## CSe (space group Pnma), at 1.5 GPa
HSE06+D3 results
minimum optical phonon frequency ω_min at the Γ point (imaginary modes negative): -29.22 cm⁻¹

## Al5N2PSbAs (space group Cm)
PET-MAD-S 1.6 (machine-learned potential) results
remark: doubtful: the cells may differ in a second way, such as a distortion that only some of them made, so their differences needn't come from the stated change; without LO-TO splitting
highest optical phonon frequency at Γ: 663 cm⁻¹

## Mo3Sb (space group Pm-3n)
hybrid DFT (HSE06) results
E_f: 0.10 eV per atom

## 1T-platinum diselenide (space group P-3m1), on the lattice of CrSe2
DFT-PBEsol results
calculated E_gap: 0.20 eV
observed: PtSe2 (1T, P-3m1): band gap 0.62 eV (film, bilayer, scanning tunneling spectroscopy)

## lithium tetraselenophosphate (Li3PSe4) (space group P-43m)
PET-OMAD-S (machine-learned potential) results
longitudinal sound speed in the polycrystalline material: 2.244 km/s
aggregate shear-wave velocity VS: 1.065 km/s
Debye characteristic temperature from elastic data: 114.7 K

## silver tantalate (AgTaO3) (space group C2/m), -0.8% biaxial strain in the (010) plane
DFT-PBEsol results
elastic strain energy: 1.013 meV per atom
mean biaxial stress (tension positive): -1.420 GPa

## PtNiS4 (space group C2/m)
SCAN+rVV10 results
remark: doubtful: it includes the strain energy of another functional's geometry
E_f: -0.48 eV per atom

## Pb2Si3Ge5 (space group R3m)
DFT (r2SCAN) results
volume: 25.2 Å3/atom

## MgAl2Te4 (space group R-3m)
r2SCAN+D3(BJ) results
volume: 30.8 Å3/atom

## SrCdZnSi2 (space group I-4m2)
DFT-PBEsol results
volume: 20.2 Å3/atom

## CaCo2O6 (space group P-31m)
hybrid DFT (HSE06) results
remark: doubtful: the result may have an error that comes from the set-up or the analysis; without LO-TO splitting
highest optical phonon frequency at Γ: 709 cm⁻¹

## LiZn2GaO4 (space group I-42m)
DFT-PBEsol results
elastic stiffness coefficient c13: 106.8 GPa
elastic stiffness coefficient c33: 152.1 GPa
elastic stiffness coefficient c44: 70.33 GPa
VRH Poisson's ratio: 0.341
longitudinal sound speed in the polycrystalline material: 5.875 km/s
aggregate shear-wave velocity VS: 2.889 km/s

## MgAg2SnS4 (space group I-42m)
B3PW91 results
calculated E_gap: 1.96 eV

## zinc hexafluorozirconate (ZnZrF6) (space group R-3)
PET-MAD-S 1.6 (machine-learned potential) results
volume: 14.6 Å3/atom

## Zr2N2O (space group I4/mmm), -0.8% biaxial strain in the (001) plane
SevenNet-l3i5 (machine-learned potential) results
elastic strain energy: 1.126 meV per atom
mean biaxial stress (tension positive): -1.230 GPa

## AgSnBi (space group F-43m)
TM results
E_f: 0.04 eV per atom

## CdBr3 (space group C2)
hybrid DFT (HSE06) results
minimum optical phonon frequency ω_min at the Γ point (imaginary modes negative): 18.32 cm⁻¹

## B2Ga2Al3As7 (space group R3m)
DFT-PBEsol results
remark: without LO-TO splitting
highest optical phonon frequency at Γ: 626 cm⁻¹

## Rb2AuCuSe2 (space group C2/m)
DFT (r2SCAN) results
calculated E_gap: 1.68 eV

## BaSrAsBr (space group R3m)
DD-r2SCANH results
calculated E_gap: 2.54 eV

## Ce2O2S (space group P-3m1)
DFT (r2SCAN) results
E_f: -3.39 eV per atom
observed: formation enthalpy -3.73 eV/atom (298 K)

## Rb2BaPtO4 (space group I-4m2)
hybrid DFT (HSE06) results
E_f: -1.29 eV per atom

## SrB2Se4 (space group Cccm)
TASK results
remark: doubtful
hole conductivity effective mass (directional harmonic mean): 0.634 m_0

## Sr2LaTaSe6 (space group R-3), on the lattice of Ba2LaTaSe6
DFT (r2SCAN) results
minimum optical phonon frequency ω_min at the Γ point (imaginary modes negative): 28.00 cm⁻¹